DFT results

1. ZrCoCuAl (F-43m): r2SCAN unscreened free-carrier plasma energy ħω_p 2.04 eV, lowest volume plasmon energy E_p 15.47 eV, absorptance averaged over the solar spectrum in the opaque limit 46 %, daylight transmission at 10 nm thickness 30 %, mean imaginary part of the interband dielectric function from 800 to 2500 nm 41